DFT results

- (0001)-oriented Co surface [P6/mmm], 10.4 Å slab: HSE06 (remark: doubtful: it includes the strain energy of another functional's geometry) surface energy 1.14 J m⁻² [measured: Co (phase not stated): mean surface energy = 2.282 J/m² (high temperature, printed temperature unit doubtful)]
- CaAu2Zn5 [Immm], (100) surface, 9.5 Å film: HSE06 (remark: doubtful: it includes the strain energy of another functional's geometry) surface energy 0.88 J m⁻²
- (001)-oriented Sr$_{2}$TcO$_{4}$ surface [I4/mmm], 19.2 Å slab: PBEsol surface energy 0.79 J m⁻²
- (100)-oriented Ba$_{2}$YO$_{3}$F surface [P4/nmm], 8.7 Å slab: BLYP surface energy 0.62 J m⁻²
- (100)-oriented Hf$_{3}$Al$_{2}$ surface [P4$_{2}$/mnm], 7.5 Å slab: r²SCAN surface energy 2.15 J m⁻²
- Pt2Si3 [P63/mmc], (10-10) surface, 13.5 Å film: PBEsol surface energy 1.99 J m⁻²
- (10-10)-oriented Y$_{4}$Ag$_{2}$ZnAl surface [R-3m], 5.8 Å slab: PBEsol surface energy 1.27 J m⁻²
- (100)-oriented Pb$_{4}$SnSe$_{2}$Te$_{3}$ surface [I4mm], 8.9 Å slab: HSE06 surface energy 0.19 J m⁻²
- (110)-oriented Sc$_{4}$Zr$_{5}$ surface [I4/mmm], 20.2 Å slab: mBEEF (remark: doubtful: it includes the strain energy of another functional's geometry) surface energy 1.09 J m⁻²
- (010)-oriented Sr$_{2}$SnO$_{2}$S$_{2}$ surface [C2/m], 3.8 Å slab: r2SCAN+D3(BJ) surface energy 0.73 J m⁻²
- (11-20)-oriented Sc$_{4}$IrCoNi$_{2}$ surface [R-3m], 4.4 Å slab: HSE06 (remark: doubtful: it includes the strain energy of another functional's geometry) surface energy 1.53 J m⁻²
- (110)-oriented chalcopyrite BeGeN$_{2}$ surface, 7.4 Å slab: PET-OMAD-S (machine-learned potential) surface energy 2.22 J m⁻²